## HSbS2 (P-1), neutral Sb-on-S antisite (next to 1 H), 32-atom cell
TASK results
remark: doubtful
total spin moment per cell: 1 μB